Crystal  Symmetry  Theory  G [GPa]  Tensile modulus [GPa]
Sb₂TeSe₂  No. 160  DFT (r2SCAN)  15  37